(0001)-oriented wurtzite AlN between short-circuited titanium-terminated TiN(111) electrodes, 8 cation planes thick, rock-salt TiN strained to fit the film, abrupt single-domain model, with 1/3 N added for each outermost cation at its top interface by RPBE on r²SCAN+rVV10 geometries (remark: not checked against measurements) => Δ[(φn,top + φn,bottom)/2] between polarization states (up − down) -0.13 eV, areal energy difference ΔE/A (polarised up minus polarised down) -1.78 J m⁻²
short-circuited Ru/wz-Al0.67Sc0.33N/Ru heterostructure with all layers (0001)-oriented, 8 cation planes thick, ordered alloy with zigzag chains of the rarer cation, hcp Ru strained to fit the film, abrupt single-domain model, with 1/3 N removed for each outermost cation at its top interface by TASK on r²SCAN+rVV10 geometries (remark: not checked against measurements) => Δ[(φn,top + φn,bottom)/2] between polarization states (up − down) -0.45 eV